r2SCAN run on orthorhombic BaMg [Imma] finished: R(450 nm) = 56 %, R(550 nm) = 51 %, R(633 nm) = 52 %, R(650 nm) = 53 %
r²SCAN+rVV10 run on CsRb2Ba2Br7 [Imm2] finished: me* (DOS) = 0.46 m0, effective conduction band density of states (300 K) = 7.9e+18 cm⁻³, energy separation to the next conduction band = 0.55 eV, hole eff. mass = 3.5 m0, m*_DOS,h = 5.6 m0, Nv at 300 K = 3.3e+20 cm⁻³
r2SCAN run on YNi6Zn6 [Immm] finished: bulk modulus = 142 GPa
r2SCAN run on monoclinic Zn3Ga13 [Cm] finished: Ga–Ga nearest-neighbor distance = 2.67 Å, Zn–Zn nearest-neighbor distance = 2.69 Å, shortest Zn–Ga bond length = 2.70 Å
r²SCAN+rVV10 run on orthorhombic In4Te3Se [Pmn2_1] finished: mean Bader basin volume V_Bader of In = 28.5 Å^3, mean Bader basin volume V_Bader of Te = 46.0 Å^3, mean Bader basin volume V_Bader of Se = 36.5 Å^3
r²SCAN+rVV10 run on hexagonal Ba5As3 [P6_3/mcm] finished: zz component of the As electric-field-gradient tensor in its principal axis system = 6.25 ×10²¹ V/m², quadrupole asymmetry parameter for arsenic = 0.30, magnitude of e²qQ/h at the As site = 47.0 MHz, highest-frequency As NQR line = 23.8 MHz
r2SCAN run on tetragonal MgHfGa6 [P4/mmm] finished: spectral extent of optical hyperbolicity = 0.00 eV, average interband ε₂ between 800 and 2500 nm = 79
r²SCAN+rVV10 run on tetragonal RbMnAs [P4/nmm] finished: bulk modulus = 28 GPa